Within detailed balance with unit sticking on r²SCAN+rVV10//rev-vdW-DF2, SiBr3I adsorbed on Si-terminated NbSi2(10-12) (remark: the same calculation in rev-vdW-DF2 missed its lab check on binding energies) is found to have a log10 of the desorption rate constant in s⁻¹ at 200 °C of 10.8, a log10 of the desorption rate constant in s⁻¹ at 300 °C of 11.8 and a log10 of the desorption rate constant in s⁻¹ at 400 °C of 12.5.
Within rev-vdW-DF2//r²SCAN+rVV10, the hydroxylated bixbyite In$_{2}$O$_{3}$(111) surface bearing 3.4 bridging OH/nm², after 1.1 OH/nm² were substituted by F (1.78 nm² cell) is found to have a shift of the vacuum level from the unmodified surface, relative to the potential deep in the slab of 0.50 eV.
Within r²SCAN on HSE06 geometries, an Ir$_{\mathrm{Si}}$ center in alpha-quartz silica (charge -3, spin 1, about C1 symmetry) (remark: the ground state is unsure) is found to have a total net spin on iridium atoms of 1.43 electrons, a total net spin on oxygen atoms of 0.55 electrons and a total net spin on silicon atoms of 0.02 electrons.
Within LAK with a full core hole on r²SCAN geometries, an O atom (of a hydroxyl; neighbours Ga at 1.87 Å (which has 4 O), In at 2.14 Å (6 O); H at 1.022 Å; 1.02 Å from the defect) at interstitial H (charge +1; as a hydroxyl; nearest metals Ga at 2.3 Å, Zn at 2.5 Å, Zn at 2.7 Å, In at 2.8 Å and In at 3.5 Å) in a-InGaZnO$_{4}$ model prepared by cooling at 270 K/ps (1 eV broadening, energy scale calibrated to ZnO's measured peak) (remark: such values missed their lab check; a learned potential made the glass; includes a lasting rearrangement of the glass) is found to have an O K-edge absorption threshold (taken at a cross-section of 0.25 Mb) of 533.34 eV, a center of gravity of the O K-edge absorption from 528 to 548 eV of 539.72 eV, a 1st peak energy in O K-XANES (of 4 peaks) of 534.6 eV, an energy of the 2nd of 4 maxima in the oxygen K-edge X-ray absorption spectrum of 540.5 eV, an O K-edge absorption peak energy (3rd of 4 peaks) of 544.1 eV and an energy of the 4th of 4 peaks in the oxygen K-edge X-ray absorption spectrum of 546.7 eV.
Within TASK on r²SCAN+rVV10 geometries, (0001)-oriented wurtzite Al$_{0.67}$Sc$_{0.33}$N between shorted (111)-oriented aluminum electrodes (8 cation planes thick, ordered alloy with zigzag chains of the rarer cation, fcc Al strained to fit the film, abrupt single-domain model, with 1/3 N removed and 1/3 O added for each outermost cation at its top interface, polarized away from the top interface) (remark: not checked against measurements; an electrode reconstructed in the reference capacitor) is found to have a change in conduction band offset at the top electrode relative to the stoichiometric interface of -0.12 eV.
Within optB88-vdW//rev-vdW-DF2, AlClI adsorbed on Al-terminated Al3Ta(110) (remark: the same calculation in rev-vdW-DF2 missed its lab check) is found to have a formation energy (reference phases: Al(s), HCl(g), HI(g), H$_{2}$(g)) of -3.43 eV.
hydrogen interstitial defect in amorphous In-Ga-Zn oxide of metal composition In:Ga:Zn = 1:1:2 (charge -1, as a hydroxyl whose O is bonded to Zn at 2.03 Å, Zn at 2.07 Å, In at 2.48 Å, with the next O 2.37 Å from H) was studied in r2SCAN (remark: a learned potential made the glass; this method's wavenumbers just missed their lab check), where its harmonic O-H stretching frequency equals 3673 cm⁻¹, its O–H bond distance equals 0.970 Å and its Bader net charge on hydrogen equals 0.57 e.
Within ωB97M-V/SMD//B3LYP-D4 with 12 explicit outer waters and a learned potential's vibrations, the aqueous conversion of [Hf(C3H6NO2)(OH)3(H2O)] (octahedral, singlet, ligand bound by 1 amine N and 1 carboxyl O) to [Hf(C3H7NO2)(OH)4(H2O)] (octahedral, singlet, ligand bound by 1 carboxyl O, protonated at amine N) (balanced by liquid water; ligand, in any protonation state: L-alaninate) (remark: not checked against measurements; unsure by about 10 kJ/mol) is found to have a ΔG° at 25 °C of 3.0 kJ mol⁻¹.
an isolated pair of neutral Cl and Ru atoms (lowest electronic state found, classical scattering by the repulsive part of the potential, by centre-of-mass energy) was studied in scalar-relativistic PBE0 (remark: not checked against measurements), where its MTCS at 100 eV equals 3.72 Å², its MTCS at 300 eV equals 2.35 Å², its MTCS at 1000 eV equals 1.24 Å² and its MTCS at 3000 eV equals 0.601 Å².
The reaction SiHCl3(g) → SiHCl2* + Cl* (dissociative adsorption) at the two atoms of one dimer (bare Si and bare Si) on (001)-(2×1) surface of Si$_{0.75}$Ge$_{0.25}$, hydrogen-terminated away from the reaction site (2.41 nm² cell) was studied in RPBE//r²SCAN+rVV10 (remark: r2SCAN+rVV10 missed its lab check on barriers; one random arrangement of the alloy), where its activation barrier relative to the adsorbed state equals 0.30 eV, its ΔE‡ measured from the infinitely separated reactants equals 0.44 eV, its reverse barrier equals 1.94 eV and its overall barrier height, largest energy difference between any state and a later, higher one equals 0.44 eV.
Within harmonic transition-state theory on r²SCAN+rVV10//rev-vdW-DF2, Al(Me-amd)I2(ads) → AlI$_{2}$(ads) + Me-amd(ads) on CoAl(110) (Al/Co-terminated) (Me-amd: N,N'-dimethylacetamidinate) (remark: the same calculation in rev-vdW-DF2 missed its lab check on barriers; a bond is so stretched that an adsorbate may be little more than its pieces; the energy of spin polarization is rev-vdW-DF2's; close to its periodic image, so may depend on the cell's size; only an estimate, as no saddle converged; the slab's lower magnetic state isn't used; further bonds break past the saddle) is found to have a base-10 logarithm of the per-site reverse rate constant in s⁻¹ at 300 °C and unit coverages of -7.5.
Within HSE06-D3(BJ)//r²SCAN+rVV10, the reaction N-H* + Ru(EtCp)(dmpd) → N-Ru(EtCp)* + Hdmpd (Ru(EtCp)(dmpd) = (2,4-dimethylpentadienyl)(ethylcyclopentadienyl)ruthenium) at a full inhibitor layer of acetic acid (bound by AcOH + NH2* → C2H3O2* + NH3; 4.3 per nm²), less one molecule per cell, on amorphous Si$_{3}$N$_{4}$ with surface densities of 4.3 NH$_{2}$ and 4.3 NH per nm² (1.16 nm² cell) (remark: not checked against measurements; its edge-sharing tetrahedra may be unusually reactive; one patch of a glass that a learned potential made; the slab has a lower form) is found to have a reaction energy with the products still adsorbed, referenced to the separated reactants of 1.20 eV and an overall reaction energy, separated reactants to separated products of 1.78 eV.
Within transition-state theory on HSE06-D3(BJ)//r²SCAN+rVV10, the etch step Cl2(g) → Cl (held as an anion, near the surface but with no covalent bond to it) + Cl (on 1 Se) (Cl2 breaking its Cl-Cl bond) on monolayer MoSe2 (1.51 nm² cell) (remark: not checked against measurements) is found to have a base-10 logarithm of the forward rate per unoccupied site in s⁻¹, from the gas at 1 Torr, 25 °C of -13.0, a base-10 logarithm of the forward rate per unoccupied site in s⁻¹, from the gas at 1 Torr, 250 °C of -6.3, a base-10 logarithm of the forward rate per unoccupied site in s⁻¹, from the gas at 1 Torr, 600 °C of -2.5, a base-10 logarithm of the forward rate constant in s⁻¹ at 25 °C, with the adsorbed state as the initial state of -8.3, a base-10 logarithm of the forward rate constant in s⁻¹ at 250 °C, with the adsorbed state as the initial state of 0.6 and a base-10 logarithm of the forward rate constant in s⁻¹ at 600 °C, with the adsorbed state as the initial state of 5.3.
A surface Hf atom (bonded to 5 O, and to 2 F of the adsorbate; 1.2 Å below the adsorbate-free surface's top heavy atom) beside reacted WF6 (split into F5OW (with O from the slab, on Hf) and F (on Hf)) on bare m-HfO$_{2}$(001) surface (coverage 0.95 per nm²) was studied in r²SCAN on r²SCAN+rVV10 geometries (remark: the surface is metastable, as it has a lower form; other products may be lower), where its Bader charge on Hf in the ground state equals 2.67 e and its Bader charge of Hf with the core hole (hole charge included) equals 2.83 e.
The band of the symmetric C-H stretch of CH3 bonded to N (one mode per cell) at the reacting site after the step N-H* + Hf(NEtMe)4 → N-Hf(NEtMe)3* + HNEtMe on AlN(10-10), with one NH2 on each top Al and one H on each top N (0.9 nm² cell) was studied in rev-vdW-DF2 (remark: the product may have lower forms), where its average bond length for the stretching mode equals 1.114 Å.
Within rev-vdW-DF2, the band of the O-H stretch of hydrogen-bonded OH bonded to two Al (one mode per cell) at the reacting site after the step O-H* + MoOCl4 → O-MoOCl3* + HCl on surface-hydroxylated α-Al$_{2}$O$_{3}$(0001) with bridge-bonded OH at an areal density of 15.3 nm⁻² (1.4 nm² cell) (remark: such values missed their lab check in r2SCAN+rVV10; the product may have lower forms) is found to have a harmonic normal-mode frequency of 3574 cm⁻¹.
Within r²SCAN + one-dimensional multiphonon theory with HSE06 coupling, a B$_{\mathrm{C}}$ center in 4H-silicon carbide (P6$_{3}$mc) (on the quasi-cubic site of C, net spin 2 μB at charge +1 and 1 μB at charge 0) (remark: the carrier changes its orbital on the way; one charge would lose its carrier to a band; such values missed their lab check badly, and real capture can be far faster) is found to have a direct multiphonon hole capture cross-section at 300 K, charge state 0 of 8.1e-17 cm².
CH on Al$_{3}$Sc(111) with mixed Al/Sc termination (1.16 nm² cell) was studied in rev-vdW-DF2 (remark: not checked against measurements; the surface itself rearranges; lies above a mixture of thinner and denser layers in rev-vdW-DF2), where its mean energy of formation per adsorbate from CH$_{4}$(g) and H$_{2}$(g) at 6.9 per nm² equals 1.21 eV.
Within rev-vdW-DF2, Cl adatom on Rh(111) precovered with 4.0 Cl atoms per nm² (1.01 nm² cell) is found to have a smallest bond length between Cl of the adsorbate and Rh of the surface of 2.40 Å.
Tricarbonyl(trimethylenemethane)ruthenium adsorbed on a full inhibitor layer of ethanethiol (bound by EtSH → C2H5S* + ½ H2; 6.1 per nm²) on clean copper (111) surface (1.48 nm² cell, gas at 10 Pa) was studied in transition-state theory on rev-vdW-DF2//r²SCAN+rVV10 (remark: not checked against measurements; with estimated vibrations), where its log10 of the equilibrium site occupancy (fraction of sites) by the intact molecule at 250 °C, neglecting reactions equals -12.0.
Within r²SCAN+rVV10//rev-vdW-DF2, atomic F adsorbed on Mo(110) (remark: the same calculation in rev-vdW-DF2 missed its lab check on binding energies) is found to have a harmonic free energy of adsorption at 10 Pa and 200 °C of -4.13 eV, a harmonic free energy of adsorption at 10 Pa and 300 °C of -3.92 eV and a harmonic free energy of adsorption at 10 Pa and 400 °C of -3.71 eV.
Within CCSD(T)//ωB97X-D3(BJ), the gas-phase dissociative ionization e⁻ + SiF3(NH2) → SiF3⁺ + NH2 + 2 e⁻ (remark: not checked against measurements) is found to have a thermochemical threshold E$_{th}$(0 K) of 14.19 eV.
the reaction CH2OH* → HCHO* + H* on Co/Si-terminated CoSi2(110) was studied in rev-vdW-DF2 (remark: not checked against measurements), where its surface reaction energy ΔE, each adsorbate in its own cell equals -0.67 eV.
Within ωB97M-V//ωB97X-D3(BJ), the gas-phase dissociative electron attachment e⁻ + ZnCl(dmp) → ZnCl⁻ + dmp (dmp: 3-dimethylaminopropyl) (remark: not checked against measurements) is found to have a thermochemical threshold E$_{th}$(0 K) of 1.44 eV.
gaseous ZnMe(SiH3) (name: methyl(silyl)zinc) was studied in ωB97M-V without VV10//ωB97X-D3(BJ) (remark: not checked against measurements), where its mean electronic polarisability at zero frequency equals 10.9 Å3.
An O atom (bonded to C and Hf, and to W of the surface; one of 3 alike) of intact adsorbed Hf(OMe)4 on bare W(110) (coverage 0.88 per nm²) was studied in RPBE ΔSCF on r²SCAN+rVV10 geometries (remark: not checked against measurements), where its core-level O 1s binding-energy shift (relative to O bonded to C and Hf in gaseous Hf(OMe)4, after adding the adsorbate-free surface's work function) equals -0.39 eV.
Within transition-state theory on HSE06-D3(BJ)//r²SCAN+rVV10, the ligand transfer F* + BCl3 → Cl* + BFCl2, which hands Cl to a top Zr atom (originally bonded to 6 F) on ($\bar{1}$11) surface of β-ZrF$_{4}$ (1.80 nm² cell) (remark: r2SCAN+rVV10 missed its lab check on barriers) is found to have a base-10 logarithm of the forward rate per unoccupied site in s⁻¹, from the gas at 1 Torr, 150 °C of 0.6, a base-10 logarithm of the forward rate per unoccupied site in s⁻¹, from the gas at 1 Torr, 250 °C of 0.7, a base-10 logarithm of the forward rate per unoccupied site in s⁻¹, from the gas at 1 Torr, 350 °C of 0.8, a base-10 logarithm of the forward rate constant in s⁻¹ at 150 °C, with the adsorbed state as the initial state of 5.7, a base-10 logarithm of the forward rate constant in s⁻¹ at 250 °C, with the adsorbed state as the initial state of 6.8 and a base-10 logarithm of the forward rate constant in s⁻¹ at 350 °C, with the adsorbed state as the initial state of 7.6.
the ionization of [Al(HSO$_{4}$)(H$_{2}$O)$_{5}$]²⁺ in water to H⁺ and the conjugate base [Al(SO$_{4}$)(H$_{2}$O)$_{5}$]⁺ (ligand, in any protonation state: sulfate) was studied in PBE0-D3(BJ)/SMD//B3LYP-D4 with no outer waters and a literature proton hydration energy (remark: the same calculation in ωB97M-V/SMD missed its lab check; the method's mean absolute error on like measurements is 4.1 log units), where its acid dissociation constant (pKa) at 25 °C equals -8.0.
Within r2SCAN, polar orthorhombic (space group No. 29) ZrO$_{2}$ co-substituted with La (3.12% of cation sites) and Al (3.12% of cation sites) plus compensating O-site vacancies (1.56% of O sites) (stress-free, one quasi-random Zr30LaAlO63 cell) is found to have a mean static relative permittivity at constant strain of 26.1, a clamped static relative permittivity along a (long axis) of 22.9, a b-axis static k value at fixed strain of 26.8 and a clamped static relative permittivity along the polar axis c of 28.6.
Within r2SCAN, an O atom (bonded to 1 Ga and 3 Zn at 1.88 to 2.25 Å) in amorphous indium gallium zinc oxide with an atomic ratio of In:Ga:Zn = 1:3:6 (defect-free, quenched sample 2) (remark: such values missed their lab check; a learned potential made the glass; the sign means little, as η is near 1) is found to have a ¹⁷O NMR quadrupolar coupling parameter C_Q of 2.91 MHz and an asymmetry parameter of the nuclear quadrupole interaction of 0.96.
Within PBEsol, hafnium-alloyed rutile TiO$_{2}$ containing 6 Hf in place of Ti per 8 formula units (one quasi-random cell, stress-free, space group Cm, the ideal rutile cell's axes a ≤ b) (remark: the same calculation in PBEsol on the r2SCAN+rVV10 structure missed its lab check) is found to have a clamped-ion permittivity ε$_{∞}$,a of 5.03, an ion-clamped dielectric constant along b of 5.03 and an ε$_{∞}$ (E ∥ c) of 5.77.
Within ωB97M-V//ωB97X-D3(BJ), the electron-induced ion-pair dissociation of gaseous GeH$_{2}$(AsH$_{3}$) into AsH$_{3}$⁺ and GeH$_{2}$⁻ (remark: not checked against measurements) is found to have a thermochemical threshold E$_{th}$(0 K) of 9.30 eV.